C7H12N12O4S (#2) | r²SCAN + SOC | SOC-induced valence-band spin splitting 0.00 meV | coefficient α of the SOC-induced valence-band spin splitting 0.00 eV Å | spin splitting ΔCB 0.00 meV | conduction-band spin-splitting coefficient α 0.00 eV Å
Ca1 Ge1 Te2 (#6) | r²SCAN + SOC | SOC-induced valence-band spin splitting 210 meV | coefficient α of the SOC-induced valence-band spin splitting 1.9 eV Å | spin splitting ΔCB 100 meV
KMgAlF6 (Imma) | r²SCAN + SOC | SOC-induced valence-band spin splitting 0.00 meV | coefficient α of the SOC-induced valence-band spin splitting 0.00 eV Å | spin splitting ΔCB 0.00 meV | conduction-band spin-splitting coefficient α 0.00 eV Å
Ca1 Mg1 O4 Pb1 (#74) | r²SCAN + SOC | SOC-induced valence-band spin splitting 0.00 meV | coefficient α of the SOC-induced valence-band spin splitting 0.00 eV Å | spin splitting ΔCB 0.00 meV | conduction-band spin-splitting coefficient α 0.00 eV Å
H2 Se1 (#57) | r²SCAN + SOC | SOC-induced valence-band spin splitting 0.00 meV | coefficient α of the SOC-induced valence-band spin splitting 0.00 eV Å | spin splitting ΔCB 0.00 meV | conduction-band spin-splitting coefficient α 0.00 eV Å
Ag2 F6 Mg1 Sr1 (#14) | r²SCAN + SOC | SOC-induced valence-band spin splitting 0.00 meV | coefficient α of the SOC-induced valence-band spin splitting 0.00 eV Å | spin splitting ΔCB 0.00 meV | conduction-band spin-splitting coefficient α 0.00 eV Å
tetragonal AgO | r²SCAN + SOC | SOC-induced valence-band spin splitting 0.00 meV | coefficient α of the SOC-induced valence-band spin splitting 0.00 eV Å | spin splitting ΔCB 0.00 meV | conduction-band spin-splitting coefficient α 0.00 eV Å
C20H24Cl4N2O4Pd (#2) | r²SCAN + SOC | SOC-induced valence-band spin splitting 0.00 meV | coefficient α of the SOC-induced valence-band spin splitting 0.00 eV Å | spin splitting ΔCB 0.00 meV | conduction-band spin-splitting coefficient α 0.00 eV Å
KAgCO3 (Ibca) | r²SCAN + SOC | SOC-induced valence-band spin splitting 0.00 meV | coefficient α of the SOC-induced valence-band spin splitting 0.00 eV Å | spin splitting ΔCB 0.00 meV | conduction-band spin-splitting coefficient α 0.00 eV Å
As1 La1 Te1 (#62) | r²SCAN + SOC | SOC-induced valence-band spin splitting 0.00 meV | coefficient α of the SOC-induced valence-band spin splitting 0.00 eV Å | spin splitting ΔCB 0.00 meV | conduction-band spin-splitting coefficient α 0.00 eV Å
Bi2 Mg1 S4 (#12) | r²SCAN + SOC | SOC-induced valence-band spin splitting 0.00 meV | coefficient α of the SOC-induced valence-band spin splitting 0.00 eV Å | spin splitting ΔCB 0.00 meV | conduction-band spin-splitting coefficient α 0.00 eV Å
CsCd2Zn2As3 (P4mm) | r²SCAN + SOC | SOC-induced valence-band spin splitting 0.00 meV | spin splitting ΔCB 0.00 meV